| compound | system | theory | remark | result |
|---|---|---|---|---|
| V_O–2F complex near the interface of a-ZrO₂ on a-Al₂O₃ | 0.1 angstroms inside the Al₂O₃ (amorphous) from interface 1 | HSE06 | one site in one model; its depth differs with its charge | net magnetic moment (spin only) in charge state 0 0.00 μ_B |
| near-interface N_O in an a-SiO₂/a-InGaZnO₄ stack | mixed Ga/In coordination (1 Ga, 2 In), 1.3 Å inside a-InGaZnO₄ from interface 1 | HSE06 | one site in one model | net magnetic moment (spin only) in charge state -1 0.00 μ_B; shortest bond distance from the N atom, to a neighbouring Ga, charge state -1 1.874 Å; IAO partial charge on N (charge state -1) -1.08 e |
| oxygen vacancy close to the interface between SiO₂ and the polar faces of 4H-SiC (model 3) | amorphous SiO₂ on 4H-SiC(0001̄) (C face), interface no. 2, 4.4 Å from the interface into the SiO₂, site with 2 Si nearest neighbours | HSE06 | one site in one model | net magnetic moment (spin only) in charge state +1 1 μ_B; nearest Si–Si spacing across the vacancy for q = +1 3.62 Å; highest Hirshfeld atomic spin density, on Si, q = +1 0.68 μ_B |
| interstitial oxygen near the interfaces of SiO₂ with the two polar faces of GaN | interface 1: Ga-face GaN(0001)/SiO₂, 0.1 Å into GaN, coordination: 2 Si (q = 0), 2 Ga (q = -2) | HSE06 | one site in one model | net magnetic moment (spin only) in charge state -1 1 μ_B; shortest bond distance from the O atom, to a neighbouring Ga, charge state -1 1.928 Å; IAO partial charge on O (charge state -1) -0.50 e; highest Hirshfeld atomic spin density, on O, q = -1 0.68 μ_B |